First-principles data

formula, symmetry, case, theory, remark, result
cubic BaZrO3, Pm-3m, "phosphorus dopant on an oxygen site (PO), 8.33% P substitution", r²SCAN, -, net spin moment of the cell 1 μB; largest spin moment on one atom 0.481 μB
trigonal CsYMnBr6, P312, "barium dopant on a cesium site (BaCs), 1 of 6 replaced", PBEsol, -, net spin moment of the cell 29 μB; largest spin moment on one atom 4.363 μB
tetragonal Cs2NaFeBr6, I4/mmm, "barium dopant on a cesium site (BaCs), 1 of 6 replaced", r2SCAN+rVV10, not the ground state, net spin moment of the cell 14 μB; largest spin moment on one atom 3.970 μB
CaCoS2O8, C2/m, "neutral Cu interstitial, 36-atom cell", r²SCAN, -, net spin moment of the cell 8 μB; largest spin moment on one atom 2.425 μB
fergusonite LuTaO4, C2/c, "ruthenium dopant on a lutetium site (RuLu), 1 of 4 replaced", r2SCAN+rVV10, -, net spin moment of the cell 1 μB; largest spin moment on one atom 0.735 μB
MnCo7, Fm-3m, "neutral C interstitial, 32-atom cell", r²SCAN, doubtful, net spin moment of the cell 62.02 μB
orthorhombic RaPdO2, Cmcm, "phosphorus dopant on an oxygen site (PO), 1 of 16 replaced", mBEEF, -, net spin moment of the cell 1.001 μB; largest spin moment on one atom 0.306 μB
cubic Cs3TeO4F, P-43m, "neutral native fluorine interstitial (F_i), 36-atom supercell", r²SCAN, -, net spin moment of the cell 1 μB; largest spin moment on one atom 0.575 μB
triclinic V2AgO6, P-1, "neutral vanadium antisite on the silver site, 36-atom supercell", PBEsol, -, net spin moment of the cell 0.000 μB; largest spin moment on one atom 0.000 μB
monoclinic AuCuSeS3, P21/m, "gallium dopant on a selenium site (GaSe), 12.5% Ga substitution", HISS, doubtful, net spin moment of the cell 1 μB
α-La2W2O9, -, "tantalum dopant on a tungsten site (TaW) (5-fold site), 1 of 4 replaced", optB88-vdW, -, net spin moment of the cell 0.999 μB; largest spin moment on one atom 0.400 μB
Rb2AgCoCl6, Fm-3m, "Zn substituting for Co, 1 in 4", r²SCAN, -, net spin moment of the cell 5 μB; largest spin moment on one atom 2.030 μB
half-Heusler ZrRhSb, -, "lead dopant on an antimony site (PbSb), 25% Pb substitution", LAK, doubtful, net spin moment of the cell 0.438 μB; largest spin moment on one atom 0.087 μB
FrMnBr3, P63/mmc, "neutral Br vacancy, 30-atom cell", r²SCAN, not the ground state, net spin moment of the cell 29 μB; largest spin moment on one atom 4.496 μB
M-YTaO4, C2/c, "ruthenium dopant on a tantalum site (RuTa), 1 of 4 replaced", r²SCAN, -, net spin moment of the cell 3 μB
orthorhombic ordered Sc0.25Al0.75N, Amm2, "carbon dopant on a nitrogen site (CN) (next to 4 Al), 1 of 32 replaced", r²SCAN, -, net spin moment of the cell 1 μB; largest spin moment on one atom 0.455 μB
rhombohedral BaCN2, -, "boron dopant on a carbon site (BC), 1 of 12 replaced", PBEsol, -, net spin moment of the cell 1 μB; largest spin moment on one atom 0.208 μB
trigonal ScInGaN3, P3m1, "neutral gallium vacancy (VGa) (site 1 of 2), 36-atom supercell", r2SCAN+D3(BJ), -, net spin moment of the cell 3 μB; largest spin moment on one atom 0.654 μB
rhombohedral BaNi4O8, R-3m, "tin dopant on a nickel site (SnNi) (site 1 of 2), 1 of 8 replaced", PBEsol, -, net spin moment of the cell 3.989 μB; largest spin moment on one atom 0.702 μB
stishovite (SiO2), P42/mnm, "gold dopant on a silicon site (AuSi), 1 of 16 replaced", r2SCAN-L, -, net spin moment of the cell 1 μB; largest spin moment on one atom 0.459 μB
orthorhombic MgFeAlO4, Imma, "nitrogen dopant on an oxygen site (NO) (next to 2 Al, 1 Fe and 1 Mg), 1 of 16 replaced", PBEsol, -, net spin moment of the cell 1.001 μB; largest spin moment on one atom 3.918 μB
AlB2P2As, Cmc21, "neutral P vacancy (next to 2 B), 72-atom cell", SCAN+rVV10, -, net spin moment of the cell 0.999 μB; largest spin moment on one atom 0.278 μB
monoclinic Cs2CO3, P21/c, "neutral cesium vacancy (VCs) (12-fold site), 24-atom supercell", r²SCAN, doubtful, net spin moment of the cell 1 μB
monoclinic MnBiS2Br, C2/m, "neutral manganese vacancy (VMn) (next to 4 Br and 2 S), 30-atom supercell", revTPSS, not the ground state, net spin moment of the cell 23 μB; largest spin moment on one atom 4.232 μB
Bi4Si3O12, I-43d, "Cr substituting for Si, 1 in 6", r²SCAN, -, net spin moment of the cell 1.998 μB; largest spin moment on one atom 1.804 μB
orthorhombic Sr4TiCoO8, Cmmm, "neutral oxygen vacancy (VO) (next to 1 Co), 28-atom supercell", r²SCAN, "doubtful: the run may have ended in a false, metastable or unconverged electronic or spin state", net spin moment of the cell 7.998 μB; largest spin moment on one atom 2.979 μB
β′-MoO3, P21/c, "cadmium dopant on a molybdenum site (CdMo) (4-fold site), 1 of 8 replaced", PBEsol, "doubtful: the moment doesn't fit the electron count, so bands are partly filled on this k-mesh", net spin moment of the cell 3.784 μB; largest spin moment on one atom 0.966 μB
tetragonal Mg6LaCu2, P4/mmm, "manganese dopant on a copper site (MnCu), 25% Mn substitution", PBEsol+SOC, -, "net spin moment of the cell 3.371 μB; largest spin moment on one atom 3.553 μB; largest orbital moment on one atom, in size 0.006 μB"
monoclinic ordered Cd0.4Zn0.6Te, Cm, "neutral hydrogen in an interstitial position (H_i), 30-atom supercell", r²SCAN, -, net spin moment of the cell 1 μB
MnTiVSe4, P1, "Cd substituting for Ti, 1 in 4", SCAN+rVV10, -, net spin moment of the cell 0.002 μB; largest spin moment on one atom 4.373 μB
monoclinic MgY2HfO6, P21/c, "fluorine dopant on an oxygen site (FO) (site 3 of 3), 1 of 24 replaced", r²SCAN, -, net spin moment of the cell 1 μB; largest spin moment on one atom 0.211 μB
monoclinic HNiOCl, Cm, "palladium dopant on a nickel site (PdNi), 1 of 9 replaced", r²SCAN, -, net spin moment of the cell 14 μB; largest spin moment on one atom 1.626 μB